Simulation summary

wet-etch step in which aqueous OH⁻ breaks the Si-H bond of the silicon model cluster Si(SiH$_3$)$_3$-H, with 1 more explicit water and 1 M etchant, adduct-forming associative path; ωB97M-V/C-PCM//B3LYP-D4 (remark: this method missed its lab check; with so few waters the separated reactants lie too high, so the etchant seems too reactive); ΔG(separated reactants → reactant complex) at 25 °C: 33.2 kJ mol⁻¹; first transition-state free energy referenced to the reactants at infinite separation (silicon–oxygen bond formation, 25 °C): 16.4 kJ mol⁻¹; free energy ΔG of the reaction intermediate referenced to infinitely separated reactants (adduct, 25 °C): -13.5 kJ mol⁻¹; ΔG‡ of TS2 (Si–H scission with H transfer, 25 °C) measured from the separated reactants: 32.1 kJ mol⁻¹; Gibbs free energy of the product complex relative to the separated reactants at 25 °C: -72.7 kJ mol⁻¹